DFT results

Pt2Te3S [C2/m] | r2SCAN+rVV10 | second-order elastic constant C44: 29.3 GPa | second-order elastic constant C55: 27.7 GPa | second-order elastic constant C66: 19.7 GPa | second-order elastic constant C15: -23.3 GPa | second-order elastic constant C25: -15.8 GPa | second-order elastic constant C35: -28.1 GPa
C12H9NO4 [No. 2] | r2SCAN+rVV10 | zz component of the N electric-field-gradient tensor in its principal axis system: -7.13 ×10²¹ V/m² | EFG asymmetry (N): 0.23 | absolute value of eQV_zz/h at the nitrogen nucleus: 3.52 MHz | frequency of the uppermost N NQR line: 2.84 MHz